At the HSE06 level, tetragonal Y2HfGa2 (100) in #127 (18.2 Å thick film) (remark: doubtful: it includes the strain energy of another functional's geometry) shows an E_surf of 1.8 J/m².